Calculated properties

* SiOCH, modeled as methylated amorphous SiO2 with 2.8 Si-CH3 and 1.4 OH per nm², reaction O-H* + Hf(MeCp)2Me(OMe) → O-Hf(MeCp)2(OMe)* + CH4 (Hf(MeCp)2Me(OMe) = methoxo(methyl)bis(methylcyclopentadienyl)hafnium), 1.45 nm² supercell, gas pressure 10 Pa: transition-state theory on ωB97M-V//r²SCAN+rVV10 (remark: r2SCAN+rVV10 missed its lab check on sticking probabilities; one patch of a glass that a learned potential made; the slab may have a lower form; with estimated vibrations) log k (base 10, k in s⁻¹) for the surface reaction from the adsorbed state at 250 °C 5.5
* a-HfO2 slab with 6.7 surface OH per nm², reaction [C6H5N]H* + Hf(NEtMe)4 → [C6H5N]Hf(NEtMe)3* + HNEtMe (Hf(NEtMe)4 = tetrakis(ethylmethylamido)hafnium) at a full inhibitor layer of aniline (bound by aniline + OH* → C6H6N* + H2O; 4.2 per nm²), 1.19 nm² supercell, gas pressure 10 Pa: transition-state theory on HSE06-D3(BJ)//r²SCAN+rVV10 (remark: not checked against measurements; a higher saddle may lie on the way; an unconfirmed saddle; crowded by its periodic images; one patch of a glass that a learned potential made; with estimated vibrations) log k (base 10, k in s⁻¹) for the surface reaction from the adsorbed state at 250 °C -14.8
* amorphous Si3N4 surface with 4.3 NH2 nm⁻² and 4.3 NH nm⁻², reaction Ru(dmbd)(CO)3 → RuC9H10O3(NH2)* (in which the surface's Si-N bond parts, with what it took from the surface in brackets; Ru(dmbd)(CO)3 = tricarbonyl(2,3-dimethylbutadiene)ruthenium) at a full inhibitor layer of acetylacetone (enol) (bound by Hacac + NH2* → C5H7O2* + NH3; 3.4 per nm²), 1.16 nm² supercell, gas pressure 10 Pa: transition-state theory on rev-vdW-DF2//r²SCAN+rVV10 (remark: not checked against measurements; from a constrained structure, not a true saddle; its edge-sharing tetrahedra may be unusually reactive; one patch of a glass that a learned potential made; other bonds change too; the slab has a lower form; with estimated vibrations) log k (base 10, k in s⁻¹) for the surface reaction from the adsorbed state at 250 °C -28.7